r2SCAN+rVV10 run on RbNa2Np3S8 (space group Cm) finished: electron effective mass along b = 2.6 m_e, electron effective mass in a direction tilted 2 degrees from the a axis = 2.9 m_e, electron effective mass at 2° from the normal to the ab plane = 47 m_e
r2SCAN+rVV10 run on Sr2RhPdBi2 (space group Ibam, No. 72) finished: unsigned on-site spin magnetic moment (Rh, w/ SOC) = 0.46 Bohr magnetons